1. trigonal C4SiTaZr2 (space group P3m1, no. 156), +3% biaxial strain parallel to (11-20), zero out-of-plane strain: HSE electronic density of states near the Fermi level (within about 0.2 eV) 0.384 states/eV per atom, energy relative to the unstrained structure 30.43 meV/atom, average in-plane stress (tensile positive) 10.80 GPa
2. orthorhombic zirconium titanium nitride ZrTiN2 (space group Pmmn, no. 59): r2SCAN+D3(BJ) cell volume per atom 10.7 Å^3/atom
3. rhombohedral Pd-Cu-Sn compound Pd2CuSn4 (space group R-3m, no. 166), +1.6% isotropic strain within the (10-10) plane: MACE-MPA-0 (machine-learned potential) energy relative to the unstrained structure 2.395 meV/atom, average in-plane stress (tensile positive) 1.132 GPa
4. monoclinic lead tin telluride Pb4SnTe5 (space group C2/m, no. 12): HSE cell volume per atom 34.1 Å^3/atom